Calculated properties

Q: What does DFT (r2SCAN) give for the (001) surface of PbZr2O2 (I4/mmm)?
A: The electron work function is 5.14 eV.

Task: estimate the DFT (r2SCAN) result for the (101) CoPtTi surface (Cmcm).
Answer: electron work function 3.91 eV

Q: What does DFT-PBEsol give for the (10$\bar{1}$1) Cu$_{2}$Hf$_{3}$Os surface (P$\bar{3}$m1)?
A: The electron work function is 3.60 eV.

Q: What does r2SCAN+rVV10 give for the (110) fluorite-type CoSi$_{2}$ surface (no spin)?
A: The electron work function is 5.05 eV.
In experiments on CoSi2 (Fm-3m), the work function is 4.4 eV.